| formula | space group | case | method | enthalpy of solution of Cu [eV] | enthalpy of dissolution per Cu atom at saturation [eV] | change in supercell volume due to one Cu atom [Å³] |
|---|---|---|---|---|---|---|
| cubic AgMg2Pt | Fm-3m | isolated Cu impurity | r²SCAN+rVV10 | 0.13 | 0.15 | -4.7 |